{"compound": "wurtzite GaP", "system": "(11-20) facet, slab thickness = 3.8 Å", "method": "PET-OMAD-S+D3(BJ) (machine-learned potential)", "surface energy [J/m2]": 0.97, "experiment": "GaP (zinc-blende, F-43m): surface energy = 1.9 J/m² ((110) face)"}
{"compound": "LaCu2O4", "space_group": "I41/a", "method": "PBEsol+DMFT", "remark": "doubtful: the cells may differ in a second way, such as a distortion that only some of them made, so their differences needn't come from the stated change", "largest lasting moment of a d shell in the paramagnet [μB]": 0.311, "largest instantaneous moment of a d shell [μB]": 0.864}
{"compound": "Mg4Zn3", "space_group": "P63/m", "system": "(0001) facet, slab thickness = 6.9 Å", "method": "MACE-MPA-0 (machine-learned potential)", "surface energy [J/m2]": 0.61}
{"compound": "Pd4PtNiGe3", "space_group": "P1", "system": "neutral Va_Ge (site 1 of 3), cell size N_atoms = 27", "method": "r2SCAN+SOC", "density of states within about 0.4 eV of the Fermi level [states/eV per atom]": 0.389}
{"compound": "Mg4IrNiIn2", "space_group": "P-6m2", "method": "r2SCAN+rVV10", "density of states within about 0.4 eV of the Fermi level [states/eV per atom]": 0.476}
{"compound": "Al3P2As", "space_group": "P21", "system": "Si substituting for P (site 2 of 2), 1 in 16", "method": "DFT-r2SCAN", "lattice constant a [Å]": 3.920, "lattice constant b [Å]": 6.462, "lattice constant c [Å]": 10.35, "mean distance from the doped site to its 4 nearest neighbours [Å]": 2.433, "change in volume per atom [%]": 0.551}
{"compound": "UWC2", "space_group": "Pnma", "system": "(001) facet, slab thickness = 5.5 Å", "method": "LDA+SOC", "remark": "doubtful: it includes the strain energy of another functional's geometry", "surface energy [J/m2]": 3.55}
{"compound": "Mg2Cd3HgS6", "space_group": "Cm", "system": "As_S (next to 3 Cd and 1 Mg), sublattice concentration 1/18", "method": "DFT-PBEsol", "substitution energy [eV]": 2.63}
{"compound": "Ta2Ge", "space_group": "Pnma", "system": "(100) facet, slab thickness = 13.6 Å", "method": "DFT-r2SCAN", "computed band gap [eV]": 0.00, "experiment": "bulk Ta2Ge (phase not stated): band gap = 0 eV (a metal, no gap)"}
{"compound": "Ti3Ni", "space_group": "Imm2", "system": "Al_Ni, 11.1% Al-doped", "method": "HSE03", "density of states within about 0.4 eV of the Fermi level [states/eV per atom]": 0.831}
{"compound": "Na4SnSe4", "space_group": "P-421c", "system": "(001) facet, slab thickness = 10.9 Å", "method": "DFT-r2SCAN", "surface energy [J/m2]": 0.36}
{"compound": "TiCoAl", "space_group": "P-62m", "method": "DFT-PBEsol", "bulk modulus [GPa]": 164}
{"compound": "LaGa2Si2", "space_group": "P-3m1", "method": "DFT-PBEsol", "volume [Å³/atom]": 21.2}
{"compound": "Mg2NiCu", "space_group": "Fm-3m", "method": "r2SCAN+rVV10", "computed band gap [eV]": 0.00}
{"compound": "RaO", "space_group": "Fm-3m", "system": "Cs substituting for Ra, 1 in 16", "method": "DFT-PBEsol", "remark": "doubtful", "substitution energy [eV]": 2.90}
{"compound": "LaNi2In", "space_group": "Pmma", "system": "Ga_In, sublattice concentration 1/8", "method": "r2SCAN+SOC", "density of states within about 0.4 eV of the Fermi level [states/eV per atom]": 0.650}
{"compound": "Sc2PBi", "space_group": "R-3m", "system": "(11-20) facet, slab thickness = 3.8 Å", "method": "r2SCAN+SOC", "surface energy [J/m2]": 0.95}
{"compound": "YNiIn2", "space_group": "Cmcm", "system": "(001) surface, 14.5 Å film", "method": "DFT-PBEsol", "surface energy [J/m2]": 1.46}
{"compound": "TiCr6P4", "space_group": "P-6m2", "method": "PBEsol+DMFT", "largest lasting moment of a d shell in the paramagnet [μB]": 0.636, "largest instantaneous moment of a d shell [μB]": 2.041}
{"compound": "ordered Ga0.75Al0.25P0.5As0.5", "space_group": "Fmm2", "method": "DD-r2SCANH", "computed widest gap near the Fermi level [eV]": 2.036, "computed gap between filled and empty levels [eV]": 2.036}
{"compound": "ordered CdSe0.25Te0.25S0.5", "space_group": "Amm2", "method": "PET-OMAD-S (machine-learned potential)", "formation energy [eV/atom]": -0.53}
{"compound": "BeCdSe2", "space_group": "Pmc21", "system": "(010) facet, slab thickness = 7.0 Å", "method": "DFT-HSE06", "computed smallest direct gap [eV]": 2.837}
{"compound": "BaPtGa2", "space_group": "R-3m", "method": "r2SCAN+SOC", "density of states within about 0.2 eV of the Fermi level [states/eV per atom]": 0.736, "mean Fermi velocity [10⁵ m/s]": 4.533}
{"compound": "HfCoAl", "space_group": "P-62m", "system": "(10-10) surface, 11.8 Å film", "method": "DFT-r2SCAN", "density of states within about 0.2 eV of the Fermi level [states/eV per atom]": 0.810}